DFT results

Calculations on a Si-centred dangling bond with O₂Si back-bonds near the interface of SiO2 on Si(001), model #2 (0.9 Å into the amorphous SiO2 from interface 1, total charge 0, reaction: Si• + H2O → Si-OH + H) with DFT-HSE06 (remark: one path at one site in one model; the bonds that change differ from those named; not checked against measurements) yield a ΔE_TS vs. DB⁰ + H2O(g) of 0.59 eV and a final-state energy, E_FS, with the bare neutral dangling bond and H2O in the gas phase as the energy zero of -0.06 eV.